Simulation summary

monoclinic ordered InP0.4Sb0.6 (space group Cm, no. 8), Sn on the In site (site 3 of 5), 1 in 15
functional: HSE06
remark: doubtful
net spin moment of the cell: 0.000 μB
largest spin moment on one atom: 0.000 μB

Ga4AlN2P3 (space group R3m), Pb substituting for Ga (site 3 of 4), 1 in 12
functional: vdW-DF3-opt2
density of states within about 0.4 eV of the Fermi level: 0.175 states/eV per atom

trigonal Sc-Hf-Zn compound ScHf3Zn8 (space group P3m1, no. 156), neutral antisite Zn on the Hf sublattice (next to 3 Hf, 1 Sc and 12 Zn), 36-atom cell, from the pure elements
functional: MACE-MPA-0 (machine-learned potential)
formation energy: 0.24 eV

rhombohedral KInSbH(11-20) (space group R3m, no. 160), 6.8 Å film
functional: MS-PBEl
electron affinity: 3.12 eV

orthorhombic tantalum gallium boride Ta5GaB2 (space group Fmmm, no. 69), neutral antisite Ga on the Ta sublattice (3-fold site), 32-atom cell, from the pure elements
functional: r²SCAN
formation energy: 2.48 eV

tetragonal praseodymium cobalt germanide PrCoGe3(100) (space group I4mm, no. 107), 4.2 Å film
functional: MACE-MPA-0 (machine-learned potential)
surface energy: 0.99 J/m2

MnSi2 (space group I4/mmm), (001) surface, 3.7 Å film
functional: r²SCAN
work function: 4.76 eV

monoclinic ordered MoSe0.5Te1.5 (space group P2/m, no. 10), I on the Se site, 1 in 4
functional: HSE06
remark: doubtful: it includes the strain energy of another functional's geometry
substitution energy: 1.69 eV

SrMgHfZrSb4 (space group P-1)
functional: r²SCAN
mean distance from Sr to its 6 nearest neighbours: 3.200 Å

KYbS2, (11-20) film, about 8 Å thick
functional: BEEF-vdW
remark: 4f levels left out
electron affinity: 2.55 eV

orthorhombic ordered Ta0.5Nb1.5C(100) (space group Pmn2_1, no. 31), 9.2 Å film
functional: LDA
remark: doubtful: it includes the strain energy of another functional's geometry
surface energy: 3.69 J/m2

Pd8Au3, (100) film, about 8 Å thick ({510} on the underlying cubic axes), with Ni for the outermost Pd
functional: PBEsol
net magnetic moment: 0.18 μB/atom

monoclinic potassium tungsten oxide K2W2O7(010) (space group P2_1/c, no. 14), 6.9 Å film
functional: BEEF-vdW
calculated smallest direct gap: 3.225 eV

orthorhombic BaHOI (space group Pnma, no. 62), Y on the Ba site, 1 in 8
functional: HSE06
remark: doubtful: differences from other cells or methods may come from unequal k-meshes, smearings or other settings
largest spin moment on one atom: 0.435 μB

tetragonal Zr-Mn-V compound ZrMn2V (space group P4/mmm, no. 123)
functional: PBEsol
volume: 13.5 Å³/atom

monoclinic Mg2Sn2GeO8 (space group C2, no. 5)
functional: HSE12s
mean electron effective mass: 0.33 m_e

monoclinic tantalum ruthenium silicide Ta2RuSi2 (space group C2/m, no. 12), Cu on the Ru site, 1 in 6
functional: HSE06
remark: doubtful: it includes the strain energy of another functional's geometry
substitution energy: 3.30 eV

Nb4Mo3Ru2 (space group P-3m1), (0001) surface, 8.2 Å film
functional: rVV10
work function: 4.34 eV

tetragonal yttrium rhodium arsenide YRh2As2 (space group P4/nmm, no. 129)
functional: PET-MAD-S 1.6 (machine-learned potential)
volume: 17.6 Å³/atom

rhombohedral molybdenum carbide Mo4C3 (space group R3m, no. 160)
functional: HSE06
density of states within about 0.2 eV of the Fermi level: 0.391 states/eV per atom

monoclinic magnesium hafnium tantalum nitride Mg3Hf2TaN6 (space group C2/m, no. 12), neutral O interstitial defect, 36-atom cell
functional: r²SCAN
density of states within about 0.4 eV of the Fermi level: 0.086 states/eV per atom

orthorhombic nickel palladium silicide Ni5PdSi3 (space group Amm2, no. 38)
functional: HSEsol
calculated band gap: 0.00 eV

orthorhombic Pb6Sn2Se3Te5 (space group Amm2, no. 38), neutral Pb self-interstitial, 32-atom cell
functional: r²SCAN
largest shift of a host atom: 0.764 Å

rutile MoO2(101) (space group P4_2/mnm, no. 136), 7.8 Å film
functional: PBEsol
calculated band gap: 0.00 eV

orthorhombic Mg3Te2Se (space group Immm, no. 71)
functional: r²SCAN
volume: 24.4 Å³/atom

rhombohedral Po2Bi2S (space group R-3m, no. 166), 2D sheet, 1 layer
functional: HSE06+D3
mean electron effective mass: 0.07 m_e

ruthenium platinum phosphide RuPtP, (110) surface slab, about 8 Å thick, with Au for the outermost Pt
functional: LDA
work function: 5.10 eV

orthorhombic Ag2SiSe3 (space group Cmc2_1, no. 36)
functional: PBEsol
lowest optical phonon at the zone centre (negative if imaginary): 23.51 cm⁻¹

Ba2CaWO6 (space group Fm-3m), (110) surface, 5.9 Å film
functional: HSE06
surface energy: 0.93 J/m2

trigonal titanium manganese oxide TiMn2O6 (space group P-31m, no. 162)
functional: PBEsol
remark: not the ground state
formation energy: -2.18 eV/atom

monoclinic calcium vanadium oxide CaV2O5 (space group P2_1/m, no. 11), Li on the Ca site, 1 in 4
functional: OFR2
remark: doubtful: it includes the strain energy of another functional's geometry
substitution energy: 2.70 eV

tetragonal Au-Cu compound Au3Cu(100) (space group I4/mmm, no. 139), 4.0 Å film
functional: r²SCAN
surface energy: 1.20 J/m2